Simulation summary

formula; symmetry; system; method; theoretical min. direct gap [eV]
C6H12O6Re2S2; P-1; at 2 GPa; TASK; 2.505
aluminum indium sulfide AlInS3; #160; -; ωB97X; 7.477
magnesium pyrovanadate; #12; -; B3LYP; 4.368
silver tetracyanoborate; #215; at 6 GPa; B1WC; 5.769